Calculated properties

Ge₄Te₃S in Pm3̄m by HSE06 (remark: doubtful: it includes the strain energy of another functional's geometry) => energy of mixing from GeS and GeTe in the Fm-3m structure 77.90 meV/atom